Formula  System  Method  Remark  Shortest edge of the pseudocubic cell [Å]  Middle edge of the pseudocubic cell [Å]  Longest edge of the pseudocubic cell [Å]
vacancy-compensated Mg-doped Pca2₁ ZrO$_{2}$, Mg on 3.12% of cation sites and vacancies on 1.56% of O sites  Zr$_{31}$MgO$_{63}$ SQS supercell, one configuration, matched to the polar phase's (111) plane at +3% biaxial strain, own lowest-energy orientation  DFT-r2SCAN  not checked against measurements; the best-oriented polar phase is strongly distorted  5.135  5.145  5.354
Mo-doped t-ZrO$_{2}$ (P42/nmc) with 6.25% of cation sites substituted and 3.12% of cation sites vacant for charge compensation  fully relaxed, single Zr$_{29}$Mo$_{2}$O$_{64}$ SQS  DFT (LDA)  not checked against measurements  5.029  5.044  5.124
gadolinium–scandium co-doped tetragonal Hf$_{0.5}$Zr$_{0.5}$O$_{2}$ (P42/nmc), on 3.12% and 3.12% of cation sites respectively, with 1.56% of O sites vacant as compensation  fully relaxed, single Hf$_{15}$Zr$_{15}$GdScO$_{63}$ SQS  r2SCAN+rVV10  not checked against measurements  5.074  5.077  5.176
Y+Nb co-substituted Hf$_{0.5}$Zr$_{0.5}$O$_{2}$ with the tetragonal P42/nmc structure (cation-site fractions: 12.5% Y, 12.5% Nb)  fully relaxed, single Hf$_{12}$Zr$_{12}$Y$_{4}$Nb$_{4}$O$_{64}$ SQS  DFT-PBEsol  not checked against measurements  5.087  5.101  5.171
t-phase HfO$_{2}$ (space group P42/nmc) with 6.25 cation% Sn  Hf$_{30}$Sn$_{2}$O$_{64}$ SQS supercell, one configuration, matched to the polar phase's (001) plane at -2% biaxial strain, own lowest-energy orientation  DFT (LDA)  not checked against measurements; the tetragonal cell is distorted, and is tetragonal only on average  4.878  5.082  5.182
t-phase Hf$_{0.5}$Zr$_{0.5}$O$_{2}$ (space group P42/nmc) with 6.25 cation% Ce  Hf$_{15}$Zr$_{15}$Ce$_{2}$O$_{64}$ SQS supercell, one configuration, matched to the polar phase's (111) plane at +1% biaxial strain, own lowest-energy orientation  DFT-r2SCAN  not checked against measurements; the tetragonal cell is distorted, and is tetragonal only on average; the atoms moved further after the cell was relaxed, which leaves some stress  5.110  5.116  5.254
Hf$_{0.5}$Zr$_{0.5}$O$_{2}$ in the tetragonal P42/nmc structure with Y replacing 6.25% of the cations, charge-balanced by vacancies on 1.56% of the O sites  Hf$_{15}$Zr$_{15}$Y$_{2}$O$_{63}$ SQS supercell, one configuration, matched to the polar phase's (001) plane at -1% biaxial strain, own lowest-energy orientation  DFT-r2SCAN  not checked against measurements  5.016  5.118  5.225
Ni-substituted m-phase ZrO$_{2}$ (P21/c) with a Ni cation fraction of 3.12% and a compensating O-vacancy fraction of 1.56%  fully relaxed, single Zr$_{31}$NiO$_{63}$ SQS  DFT-r2SCAN  not checked against measurements  5.157  5.208  5.338